First-principles data

* amorphous HfO2 with 6.7 OH/nm², full inhibitor layer of (dimethylamino)dimethyl(octyl)silane (bound by SiMe2(nOct)(NMe2) + H* → SiC10H23* + C2H7N), grafting density 2.5 molecules/nm², 1.19 nm² simulation cell: ωB97M-V//r2SCAN+rVV10 (remark: r2SCAN+rVV10 missed its lab check on layers' densities and losses; one patch of a glass that a learned potential made; sensitive to the site; this layer may not form) mean reaction energy per molecule -1.33 eV
* clean W(110) surface, full inhibitor layer of (dimethylamino)dimethyl(3,3,3-trifluoropropyl)silane (bound by SiMe2(C2H4CF3)(NMe2) → SiC6H13NF3* + CH3*), grafting density 1.3 molecules/nm², 1.48 nm² simulation cell: rev-vdW-DF2//r2SCAN+rVV10 (remark: r2SCAN+rVV10 missed its lab check on layers' densities and losses; this form may be reached only by further steps) mean reaction energy per molecule -2.46 eV